compound & symmetry & theory & remark & formation energy referenced to the P4mm phases of BaPd$_{2}$PSb and BaPd$_{2}$NSb [meV atom⁻¹] \\
\hline
Pd$_{4}$Ba$_{2}$PNSb$_{2}$ & P4mm, no. 99 & LAK & doubtful: it includes the strain energy of another functional's geometry & 19.09 \\
Ba4Pd8P3NSb4 & I4mm & DFT-PBEsol & doubtful: the cell and its end members may not have kept one structure & 14.76 \\